Simulation summary

When crystalline W3Ir on amorphous ZrO2 is calculated with r²SCAN (remark: a learned potential made the glass), the workfunction of the detached gate metal is 4.319 eV and the unrelaxed work of adhesion is 3.852 J/m^2.
When the AlCr/a-Al2O3 interface is calculated with r²SCAN (remark: a learned potential made the glass), the workfunction of the detached gate metal is 4.224 eV and the unrelaxed work of adhesion is 1.510 J/m^2.